{"formula": "Rh(cyclo[C(CHCH3)CHCHCHCH]) adsorbed on Rh(100)", "xc": "rev-vdW-DF2", "remark": "an adsorbate's ring lies on the surface, and has nearly left its metal", "shortest bond from adsorbate Rh to surface Rh [Å]": 2.49, "shortest adsorbate-to-substrate C–Rh bond distance [Å]": 2.13, "Rh–C bond length in the adsorbate [Å]": 2.06, "longest C–C bond in the adsorbed species [Å]": 1.52}
{"formula": "rutile SnO2", "sg": "P42/mnm", "case": "F on O's site next to Zn on Sn's site, charge 0, spin 1/2, about Cs symmetry, nucleus: Sn with 6 O at 2.06 to 2.07 Å, 4.81 Å from the atom with the most spin, mean of 2 alike", "xc": "r²SCAN on HSE06 geometries", "remark": "the isotropic part lacks core polarization", "Fermi contact term of the ¹¹⁹Sn hyperfine interaction [MHz]": 21.1, "¹¹⁹Sn dipolar hyperfine coupling T (A∥ = a_iso + 2T) [MHz]": -0.65}